Calculated properties

Na3Mn2SbO6 in C2/m, no. 12 | the RPA on formation and cohesion (on r2SCAN's orbitals) (remark: from α-Mn and O2 molecules) | RPA formation energy -1.952 eV atom⁻¹
CdZnTeS in R3m | r2SCAN+rVV10 | crystallographic density D_x 5.28 g/cm³ | decomposition energy (negative if stable) 73 meV per atom | cohesive energy (E_coh) 2.82 eV atom⁻¹
GeMoO4 in I41md | r2SCAN0 | computed smallest valence-to-conduction band separation at the same k-point 2.32 eV | crystallographic density D_x 6.34 g/cm³ | decomposition energy (negative if stable) 31 meV per atom
MnNbOF5·4H2O in P21 | r2SCAN+U+rVV10 | net magnetic moment μ 0.00 μB per atom